Simulation summary

BEEF-vdW run on KYIn2I2Cl4 in P1 (remark: doubtful: the cell and its end members may not have kept one structure) finished: mixing energy relative to KYIn2Cl6 and KYIn2I6 in the R3 structure = 4.267 meV atom⁻¹